Calculated properties

| formula | system | method | remark | result |
|---|---|---|---|---|
| reaction CH3OH* → CH3* + OH* on Mo(110) precovered with 1.1 PhMe per nm² | simulation cell of 1.75 nm² in the surface plane | harmonic transition-state theory on rev-vdW-DF2 | this method missed its lab check on clean surfaces' barriers; any barrier to entering the layer is left out | log10 of the reactive uptake coefficient at 300 °C, excluding site blocking by the layer -3.6 |
| CH3CH(CH3)OH* dissociation to CH3C(CH3)OH* + H* on PF3/Ru(0001) with 2.9 PF3 species/nm² | simulation cell of 1.02 nm² in the surface plane | harmonic transition-state theory on rev-vdW-DF2 | this method missed its lab check on clean surfaces' barriers; any barrier to entering the layer is left out; may be too fast, as any rise to the separated fragments isn't counted | log10 of the reactive uptake coefficient at 300 °C, excluding site blocking by the layer -1.4 |
| Rh–acac bond scission in Rh(acac)(CO)2* yielding Rh(CO)2* + acac* on Rh(211) precovered by 11.2 B per nm² | 1.78 nm² cell, acac: acetylacetonate | harmonic transition-state theory on r2SCAN+rVV10//rev-vdW-DF2 | the same calculation in rev-vdW-DF2 missed its lab check on clean surfaces' barriers; no saddle, and the path may rise further; the slab's lower magnetic state isn't used; may be too fast, as any rise to the separated fragments isn't counted | log10 of the reaction probability per incident gas molecule at 300 °C 0.0 |